| Compound | Space group | Case | Method | Result |
|---|---|---|---|---|
| LaCo4B | P6/mmm, No. 191 | (11-22) slab, outermost layer Co, subsurface 2 Co | r²SCAN | site-projected magnetic moment of the outermost Co atoms 1.36 μB |
| Y3Co2 | Pnnm | (010) surface, ending in Co over Y | r²SCAN | site-projected magnetic moment of the outermost Co atoms 1.65 μB |
| BaMnAsF | P4/nmm, No. 129 | (112) slab, outermost layer BaAs, subsurface Mn2F2 | r²SCAN | site-projected magnetic moment of the outermost Mn atoms 3.89 μB |
| FeSnF6 | P-1, No. 2 | (110) slab, outermost layer F, subsurface 2 F | r2SCAN+U | site-projected magnetic moment of the outermost Fe atoms 3.42 μB |
| Mg13Co | C2/m, No. 12 | (110) slab, outermost layer Mg, subsurface Mg, Mg and 2 Mg | r²SCAN | site-projected magnetic moment of the outermost Co atoms 1.43 μB |
| Sr2BiIrO6 | R-3, No. 148 | (0001) slab, outermost layer half a layer of Bi, subsurface Sr | r²SCAN | site-projected magnetic moment of the outermost Ir atoms 0.70 μB |
| Ba2RuO2Se2 | C2/m | (111) surface, ending in O over Se | r²SCAN | site-projected magnetic moment of the outermost Ru atoms 1.03 μB |
| Y2Cr2C3 | C2/m, No. 12 | (001) slab, outermost layer Y, subsurface C | r²SCAN | site-projected magnetic moment of the outermost Cr atoms 0.37 μB |
| Ni5Pt | C2/m, No. 12 | (110) slab, outermost layer half a layer of Ni, subsurface Ni, Ni and Pt | r²SCAN | site-projected magnetic moment of the outermost Ni atoms 0.99 μB; site-projected magnetic moment of the outermost Pt atoms 0.33 μB |
| tephroite (manganese(II) orthosilicate) | - | (110) slab, outermost layer 2 O, subsurface SiO | r2SCAN+U | site-projected magnetic moment of the outermost Mn atoms 3.95 μB |
| Li2CoSnS4 | Pc, No. 7 | (010) slab, outermost layer S, subsurface LiCoS | r²SCAN | site-projected magnetic moment of the outermost Co atoms 2.33 μB |
| Sc2CoSi2 | C2/m | (001) surface, ending in Sc over Si | r²SCAN | site-projected magnetic moment of the outermost Co atoms 0.80 μB |